Computed values

r2SCAN + SOC run on AgBiMo4O14 (space group I4), conduction electrons finished: Seebeck coefficient at 900 K (doping 1e+18 per cm³) = -741 μV/K, Seebeck coefficient at 900 K (doping 1e+19 per cm³) = -543 μV/K, Seebeck coefficient at 900 K (doping 1e+20 per cm³) = -344 μV/K, Seebeck coefficient at 900 K (doping 1e+21 per cm³) = -144 μV/K
r2SCAN + SOC run on half-Heusler TiIrSb (space group F-43m), electrons (remark: The undoped crystal's own electrons and holes change the coefficient by 10 μV/K or more up to 10¹⁹ per cm³ at 900 K, and the second set's often at heavier doping and lower temperature too. Those values hang on the gap, and on giving electrons and holes the same relaxation time. HSE06 gives these bands a gap of 1.59 eV) finished: Seebeck coefficient at 900 K (doping 1e+18 per cm³) = -354 μV/K, Seebeck coefficient at 900 K (doping 1e+19 per cm³) = -541 μV/K, Seebeck coefficient at 900 K (doping 1e+20 per cm³) = -358 μV/K, Seebeck coefficient at 900 K (doping 1e+21 per cm³) = -192 μV/K
r2SCAN + SOC run on Bi3SbTe6 (space group R-3m), holes (remark: The undoped crystal's own electrons and holes change the coefficient by 10 μV/K or more up to 10¹⁹ per cm³ at 300 K, up to 10²⁰ at 600 K and up to 10²⁰ at 900 K, and the second set's often at heavier doping and lower temperature too. Those values hang on the gap, and on giving electrons and holes the same relaxation time. r2SCAN usually makes a gap too narrow. HSE06 gives these bands a gap of 0.12 eV) finished: Seebeck coefficient at 900 K (doping 1e+18 per cm³) = 12 μV/K, Seebeck coefficient at 900 K (doping 1e+19 per cm³) = 29 μV/K, Seebeck coefficient at 900 K (doping 1e+20 per cm³) = 141 μV/K, Seebeck coefficient at 900 K (doping 1e+21 per cm³) = 94 μV/K
r2SCAN + SOC run on Bi2Al4O9 (space group Pbam), electrons finished: Seebeck coefficient at 900 K (doping 1e+18 per cm³) = -607 μV/K, Seebeck coefficient at 900 K (doping 1e+19 per cm³) = -410 μV/K, Seebeck coefficient at 900 K (doping 1e+20 per cm³) = -222 μV/K, Seebeck coefficient at 900 K (doping 1e+21 per cm³) = -88 μV/K
HSE06 + SOC run on Tl2P2S6 (space group Immm), conduction electrons finished: Seebeck coefficient at 900 K (doping 1e+18 per cm³) = -729 μV/K, Seebeck coefficient at 900 K (doping 1e+19 per cm³) = -531 μV/K, Seebeck coefficient at 900 K (doping 1e+20 per cm³) = -333 μV/K, Seebeck coefficient at 900 K (doping 1e+21 per cm³) = -140 μV/K
HSE06 + SOC run on CaCuP (space group P6_3/mmc), p-type carriers finished: Seebeck coefficient at 900 K (doping 1e+18 per cm³) = 134 μV/K, Seebeck coefficient at 900 K (doping 1e+19 per cm³) = 200 μV/K, Seebeck coefficient at 900 K (doping 1e+20 per cm³) = 157 μV/K
r2SCAN + SOC run on Na2[B(OH)4]Cl (space group P4/nmm), p-type carriers (remark: The holes are so heavy that they may hop rather than move in bands, which the calculation assumes) finished: Seebeck coefficient at 900 K (doping 1e+18 per cm³) = 812 μV/K, Seebeck coefficient at 900 K (doping 1e+19 per cm³) = 613 μV/K, Seebeck coefficient at 900 K (doping 1e+20 per cm³) = 414 μV/K, Seebeck coefficient at 900 K (doping 1e+21 per cm³) = 214 μV/K
HSE06 + SOC run on K3LiP2O7 (space group C222_1), conduction electrons finished: Seebeck coefficient at 900 K (doping 1e+18 per cm³) = -552 μV/K, Seebeck coefficient at 900 K (doping 1e+19 per cm³) = -355 μV/K, Seebeck coefficient at 900 K (doping 1e+20 per cm³) = -170 μV/K